Calculated properties

scalar-relativistic r2SCAN gives a free pair of neutral beryllium and argon atoms (lowest-lying electronic state obtained) a HOMO level at 0.07 Å separation of -3.03 eV, a HOMO level at 0.1 Å separation of -3.19 eV, a HOMO level at 0.125 Å separation of -3.07 eV, a HOMO level at 0.15 Å separation of -3.02 eV, a HOMO level at 0.2 Å separation of -2.95 eV and a HOMO level at 0.25 Å separation of -2.88 eV.
LDA gives wurtzite AlN with Ga on 83.3% of the cation sites (stress-free, one quasi-random Ga40Al8N48 cell) (remark: the same calculation in r2SCAN+rVV10 missed its lab check) a piezoelectric coupling coefficient kt^2 of 2.1 %.